DFT results

H transfer to the surface, AlH3(N(CH3)3)* → AlH2(N(CH3)3)* + H*, on Mo(110); r2SCAN+rVV10//rev-vdW-DF2 (remark: the same calculation in rev-vdW-DF2 missed its lab check; it probably has a faster way to split); Ea from the adsorbed reactant 0.07 eV; apparent activation barrier, referenced to the gas-phase reactant -3.88 eV
reaction C5H6* → C5H5* + H* on the Ru(0001) surface; optB88-vdW//rev-vdW-DF2 (remark: the same calculation in rev-vdW-DF2 missed its lab check); Ea from the adsorbed reactant 0.34 eV; apparent activation barrier, referenced to the gas-phase reactant -1.87 eV